HSE06+D3(BJ) predicts that Hf1 Te8 Ti1 Zr2 [P2/m, No. 10] (at 8 GPa) has a volume of 23.5 Å³ per atom.